DFT results

| Crystal | Space group | Case | Theory | Result |
|---|---|---|---|---|
| MgZnSe$_2$ | P$\bar{4}$m2 | Al at an interstitial site, atomically ordered alloy | r2SCAN+rVV10 | r$_{min}$(Al–Se), charge state q = +1 2.56 angstrom; r$_{min}$(Al–Zn), charge state q = 0 2.37 angstrom; r$_{min}$(Al–Se), charge state q = -1 2.44 angstrom |
| rock salt lead selenide | Fm$\bar{3}$m | Al replacing Pb | DD-RSH-CAM | r$_{min}$(Al–Se), charge state q = +1 2.42 angstrom; Al off-site displacement, q = +1 0.66 angstrom |